Cu3 Ge4 Pd12 (space group I4̄3d, #220) was studied in r2SCAN meta-GGA, where its enthalpy of formation equals -0.3 eV atom⁻¹.
Cu3Mg16O19 (space group P1) was studied in r2SCAN+U, where its theoretical bandgap equals 1.5 eV.
Within r2SCAN meta-GGA, Ag1 Au2 In1 O6 Sc2 (space group C2/m, #12) is found to have an enthalpy of formation of -2.0 eV atom⁻¹.
Within r2SCAN+rVV10, C12 Cs1 Hf16 Sb8 (space group P3̄m1, #164) is found to have a mean atomic volume of 20 Å³ per atom.